* Co replacing Al at the Σ = 11 (113)[1-10] symmetrical tilt grain boundary in Cu3Au-type Al3Sc, 0.9 solute atoms/nm²: r²SCAN (remark: not checked against measurements; the solute's site lies off the boundary plane) segregation energy from the same sort of site in bulk Al3Sc (negative if bound) (most stable site) 0.12 eV